DFT results

non-crystalline InGaZnO4, Ga atom (with a share of the trapped electrons; neighbours O at 1.94, 1.94, 1.96 and 2.03 Å; nearest metal Ga at 2.49 Å; 2.66 Å from the defect) at an O vacancy holding one H (charge -1; as H on metal; the missing O was bonded to 2 Ga and 1 Zn; nearest metals Ga at 1.9 Å, Zn at 2.1 Å, Ga at 2.7 Å, Ga at 3.1 Å and Zn at 3.4 Å) | LAK ΔSCF on r2SCAN geometries (remark: not checked against measurements; a learned potential made the glass; it may ionize in a larger cell; metals trap two of the electrons, and in HSE06 such forms are almost never as stable as charge +1; without the cell's charged background, about 0.2 eV higher per unit of positive charge) | ΔE_B(Ga 2p) with respect to the pristine-film Ga average: -0.83 eV
non-crystalline Ga2O3, Ga atom (neighbours O at 1.81, 1.85, 1.88 and 1.89 Å; nearest metal Ga at 3.00 Å; 2.45 Å from the defect) at an O vacancy (charge +2; the missing O was bonded to 2 Ga; nearest metals Ga at 2.4 Å, Ga at 2.7 Å, Ga at 3.0 Å, Ga at 3.3 Å and Ga at 3.5 Å) | LAK ΔSCF on r2SCAN geometries (remark: not checked against measurements; a learned potential made the glass; without the cell's charged background, about 0.2 eV higher per unit of positive charge) | ΔE_B(Ga 2p) with respect to the pristine-film Ga average: 0.79 eV